DFT results

crystal, space group, theory, valence-band Nv*K* at the HSE06 level, mh* in the lightest direction (HSE06) [m₀], largest principal hole effective mass (HSE06) [m₀], HSE06 minimum direct VB1–VB2 splitting near the VBM [eV], assured hole Fermi surface complexity factor (HSE06), assured DOS mass md* for holes from HSE06 [m₀]
Cd7P10, Fdd2, HSE, 1.3, 0.55, 0.94, 0.17, 0.8, 0.50
monoclinic ordered In0.25Ga0.75N, "Cm, No. 8", HSE, 1.4, 0.53, 2.49, 0.05, 1.4, 1.32